First-principles data

r2SCAN on HSE06 geometries predicts that the silicon vacancy neighboring carbon-site chlorine in 4H-SiC (4H structure, spin-1 center with net charge +1, h site of the Si sublattice and k site of the C sublattice, roughly Cs symmetry) has a spin population summed over all C atoms of 1.90 electrons, a spin population summed over all Cl atoms of 0.02 electrons and a spin population summed over all Si atoms of 0.08 electrons.